Calculated properties

| Formula | Symmetry | Case | Theory | Remark | Result | experiment |
|---|---|---|---|---|---|---|
| TiCrB3 | Cmcm, No. 63 | - | WC | - | density of states N(E) averaged over approximately E_F ± 0.2 eV 0.479 states/eV per atom; spin polarization near the Fermi level 40.30 %; largest local magnetic moment (spin contribution) 1.026 μ_B | - |
| ordered Zn3Ga0.5Al1.5O6 | Cm, No. 8 | - | DFT-PBE | - | theoretical band gap 1.5 eV | - |
| Ge2SiN4 | Cc, No. 9 | (001) in-plane biaxial strain of -1% | DFT-PBEsol | - | average volume per atom 11 Å3/atom | - |
| TaSTe | R3m, No. 160 | - | r2SCAN+rVV10 | - | average volume per atom 23 Å3/atom | - |
| BiSbS3 | - | sheet, +1.5% uniaxial strain in its plane, at right angles to a shortest lattice vector, other dimensions held | HSE06@PBE | - | theoretical band gap 1.3 eV | - |
| Hf2SSe3 | P-3m1 | P-3m1 order with 25% unlike pairs | DFT (LDA) | doubtful: it includes the strain energy of another functional's geometry | relative energy vs. P3m1 ordering 0.041 meV atom⁻¹ | - |
| GeS | - | 2D sheet | DFT-PBE | doubtful: it relaxed to a cell whose proportions differ from the given one's by over 8% | electron affinity 3.3 eV | - |
| ordered HgSe0.75Te0.25 | P3m1, No. 156 | - | PBEsol+D3(BJ) | - | theoretical band gap 0.0 eV | - |
| SnC5Si2 | Cm, No. 8 | - | PET-OMat-S (machine-learned potential) | - | B_0 177 GPa | - |
| ordered InAs0.25Sb0.75 | Cm, No. 8 | - | DFT-PBEsol | - | average distance from the As site to its 4 nearest neighbors 2.677 Å | - |
| 4H-SiC | P63mc, No. 186 | - | vdW-DF2 | - | theoretical band gap 2.7 eV | band gap 3.28 eV (4H, p-type) |
| L21 TiFe2Sn | - | strained +3.38% in shear between [001] and [110] | DFT-PBE | - | energy relative to the unstrained structure 5.296 meV atom⁻¹; τ_shear 3.669 GPa | - |
| MgZnO2 | Pm | - | SevenNet-l3i5 (machine-learned potential) | - | formation energy -2.0 eV per atom | - |
| ordered W0.5Mo0.5S2 | P-6m2, No. 187 | under uniaxial strain of +1% in the [0001] direction | rev-vdW-DF2 | - | theoretical smallest direct gap 1.519 eV | unstrained W0.5Mo0.5S2 (alloy, P63/mmc): smallest direct gap 1.86 eV (300 K, A exciton transition energy, exciton binding not added) |
| CaSn3O4 | - | 2D sheet | DFT-PBE | - | theoretical smallest direct gap 1.839 eV | - |
| K2AgCoF6 | Fm-3m, No. 225 | - | SevenNet-0 (machine-learned potential) | without LO-TO splitting | maximum zone-center phonon frequency (no LO-TO splitting) 435 cm^-1 | - |